Calculated properties

Within HSE06+D3(BJ), an O vacancy with added F near the interface of amorphous Al2O3 on SnO(001) (1.1 Å into the amorphous Al2O3 from interface 1) (remark: one site in one model; not checked against measurements) is found to have a fluorine binding energy (positive when bound, relative to the free atom) for a charge-conserving reaction at q = +1 of 7.45 eV, a F binding energy Eb (free-atom reference, EF at the SnO VBM, positive = bound) of 6.75 eV, an Eb vs. free F atom (EF = Ev + Eg/2 in SnO, > 0 if bound) of 6.62 eV and an Eb vs. free F atom (EF = Ec of SnO, > 0 if bound) of 6.50 eV.
Within HSE06, C on O's site with added F near the interface of amorphous SiO2 on amorphous InGaZnO4 (5.4 Å into the amorphous InGaZnO4 from interface 1) (remark: one site in one model; includes a wider rearrangement of the stack; an unsure charge correction; not checked against measurements) is found to have a fluorine binding energy (positive when bound, relative to the free atom) for a charge-conserving reaction at q = +3 of 5.74 eV.
A Si dangling bond (backed by two Si and one Ge, a model of the Pb1 centre) with added F near the interface of SiO2 on Si0.75Ge0.25(001) strained to the silicon lattice (1.0 Å deep in Si0.75Ge0.25, measured from interface 1) was studied in HISS (remark: one site in one model; the site was built around H, so may be tight; a lower structure may be missing; not checked against measurements), where its fluorine binding energy (positive when bound, relative to the free atom) for a charge-conserving reaction at q = 0 equals 5.46 eV, its F binding energy Eb (free-atom reference, EF at the Si0.75Ge0.25 VBM, positive = bound) equals 5.46 eV, its Eb vs. free F atom (EF = Ev + Eg/2 in Si0.75Ge0.25, > 0 if bound) equals 5.46 eV and its Eb vs. free F atom (EF = Ec of Si0.75Ge0.25, > 0 if bound) equals 5.40 eV.
a V_O–F pair near the orthorhombic Hf0.5Zr0.5O2(100)/amorphous SiO2 heterointerface (depth in a-SiO2 = 5.7 Å, relative to interface 1) was studied in r2SCAN (remark: one site in one model; includes a wider rearrangement of the stack; not checked against measurements), where its fluorine binding energy (positive when bound, relative to the free atom) for a charge-conserving reaction at q = +1 equals 5.60 eV, its binding energy (positive if bound) relative to a free F atom (Fermi level at the VBM of orthorhombic Hf0.5Zr0.5O2) equals 3.07 eV and its binding energy (positive if bound) relative to a free F atom (Fermi level at mid-gap of orthorhombic Hf0.5Zr0.5O2) equals 5.30 eV.
a complex of added fluorine and a trivalent carbon center (back-bonded to three Si) near the interface in structural model 2 of SiO2-covered polar-face 4H-SiC (depth 0.9 Å in the 4H-SiC, SiO2 on C-face (000-1), interface 2) was studied in HSE06 (remark: one site in one model; the site was built around H, so may be tight; a lower structure may be missing; not checked against measurements), where its fluorine binding energy (positive when bound, relative to the free atom) for a charge-conserving reaction at q = 0 equals 3.52 eV, its F binding energy EB w.r.t. the free atom in the p-type limit (EF at the VBM of 4H-SiC, positive means bound) equals 3.52 eV, its energy gain on capture of a neutral F atom from vacuum (Fermi level at the centre of the 4H-SiC gap, positive if exothermic) equals 3.52 eV and its binding energy relative to an isolated F atom with the Fermi level at the conduction band minimum of 4H-SiC (positive = bound) equals 2.09 eV.
Within HSE06, a threefold-coordinated Si defect (bonded to three Si) to which F is added, near the interface of HfSiO4 on (001)-oriented Si (interface 2 (lower Si(001) face in contact with HfSiO4), 0.6 Å into the Si) (remark: one site in one model; the site was built around H, so may be tight; a lower structure may be missing; not checked against measurements) is found to have a fluorine binding energy (positive when bound, relative to the free atom) for a charge-conserving reaction at q = 0 of 5.65 eV, an energy required to remove F as a free atom with EF at the top of the Si valence band of 5.56 eV, a binding energy relative to an isolated F atom with the Fermi level at Si midgap (positive = bound) of 5.65 eV and a dissociation energy to release a free F atom with the Fermi level at the CBM of Si (positive if bound) of 5.38 eV.
Within r2SCAN, a Si dangling bond with three N back-bonds plus an added F atom near the interface between Si3N4 and the polar faces of GaN (1.0 Å into amorphous Si3N4 from interface 2 (N face, (000-1), of GaN)) (remark: one site in one model; the site was built around H, so may be tight; a lower structure may be missing; not checked against measurements) is found to have a fluorine binding energy (positive when bound, relative to the free atom) for a charge-conserving reaction at q = 0 of 6.78 eV, an Eb vs. free F atom (EF = Ev + Eg/2 in GaN, > 0 if bound) of 5.59 eV and an Eb vs. free F atom (EF = Ec of GaN, > 0 if bound) of 6.77 eV.
O-site N with added F close to the a-Al2O3/a-InGaZnO4 interface (depth in a-InGaZnO4 = 0.2 Å, relative to interface 1) was studied in HISS (remark: one site in one model; includes a wider rearrangement of the stack; an unsure charge correction; its depth differs with its charge; not checked against measurements), where its fluorine binding energy (positive when bound, relative to the free atom) for a charge-conserving reaction at q = +6 equals 5.33 eV and its energy released on binding a free F atom, with the Fermi level at the valence-band maximum of amorphous InGaZnO4 equals 3.47 eV.
Within r2SCAN, the oxygen vacancy with an added fluorine atom near the interface of monoclinic HfO2(001) deposited on amorphous SiO2 (depth in a-SiO2 = 2.0 Å, relative to interface 1) (remark: one site in one model; not checked against measurements) is found to have a fluorine binding energy (positive when bound, relative to the free atom) for a charge-conserving reaction at q = +1 of 7.06 eV, a binding energy (positive if bound) relative to a free F atom (Fermi level at the VBM of monoclinic HfO2) of 3.63 eV and a binding energy (positive if bound) relative to a free F atom (Fermi level at mid-gap of monoclinic HfO2) of 5.93 eV.
Within HSE06, O vacancy with added F near the amorphous ZrO2/amorphous Al2O3 interface (depth in a-Al2O3 = 0.1 Å, relative to interface 1) (remark: one site in one model; not checked against measurements) is found to have a fluorine binding energy (positive when bound, relative to the free atom) for a charge-conserving reaction at q = +1 of 7.04 eV, a fluorine binding energy (positive when bound, relative to the free atom) for a charge-conserving reaction at q = 0 of 5.89 eV, a fluorine binding energy (positive when bound, relative to the free atom) for a charge-conserving reaction at q = -1 of 5.41 eV and an energy gain on capture of a free F atom (positive if bound), Fermi level at the a-ZrO2 conduction band minimum of 5.49 eV.
Within HISS, a Si dangling bond (backed by two Si and one Ge, a model of the Pb1 centre) with added F near the interface of SiO2 on Si0.5Ge0.5(001) strained to the silicon lattice (1.0 Å deep in Si0.5Ge0.5, measured from interface 1) (remark: one site in one model; the site was built around H, so may be tight; a lower structure may be missing; not checked against measurements) is found to have a fluorine binding energy (positive when bound, relative to the free atom) for a charge-conserving reaction at q = 0 of 5.46 eV, a F binding energy Eb (free-atom reference, EF at the Si0.5Ge0.5 VBM, positive = bound) of 5.46 eV, an Eb vs. free F atom (EF = Ev + Eg/2 in Si0.5Ge0.5, > 0 if bound) of 5.46 eV and an Eb vs. free F atom (EF = Ec of Si0.5Ge0.5, > 0 if bound) of 5.29 eV.
an N dangling bond (backed by two Al and one Ga) with added F near the interface of SiO2 on the polar faces of Al0.25Ga0.75N (1.0 Å into the Al0.25Ga0.75N from interface 2, the N face, (000-1), of Al0.25Ga0.75N against SiO2) was studied in HSE06 (remark: one site in one model; the site was built around H, so may be tight; a lower structure may be missing; the passivant doesn't stay bonded at the defect; the defect moves or rebonds away from this site; not checked against measurements), where its fluorine binding energy (positive when bound, relative to the free atom) for a charge-conserving reaction at q = -1 equals 1.75 eV and its Eb vs. free F atom (EF = Ec of Al0.25Ga0.75N, > 0 if bound) equals 3.18 eV.